GGA-PBEsol predicts that AsBi3Ca4K4 (I4mm) has an energy of formation of -0.74 eV/atom. MS0 predicts that In5As3Sb2 (R3m) (remark: doubtful: it includes the strain energy of another functional's geometry) has an energy of formation of -0.18 eV/atom. BEEF-vdW predicts that Cu2La2Sn (Immm) has an energy of formation of -0.45 eV/atom. GGA-PBEsol predicts that K2O3Te (P321) has an energy of formation of -1.52 eV/atom. r²SCAN predicts that Al4AsN2P (Pmm2) has an energy of formation of -0.79 eV/atom. optB88-vdW gives Ti2CN (P3m1) (remark: doubtful: it includes the strain energy of another functional's geometry) an energy of formation of -1.54 eV/atom. WC gives Al2Au2CuHf2Zn (P-4m2) (remark: doubtful: it includes the strain energy of another functional's geometry) an energy of formation of -0.39 eV/atom. HSE06 gives NaZnAs (P-6m2) an energy of formation of -0.47 eV/atom. GGA-PBEsol predicts that Al4CoGe2La (R-3m) has an energy of formation of -0.46 eV/atom. rMS-RPBEl predicts that CuMnPtSc (F-43m) has an energy of formation of -0.57 eV/atom. HSE06 gives CsK2ScP2O8 (P-3m1) an energy of formation of -2.67 eV/atom. optB86b-vdW predicts that BeZnPb2P2As2 (P1) (remark: doubtful: it includes the strain energy of another functional's geometry) has an energy of formation of 0.00 eV/atom.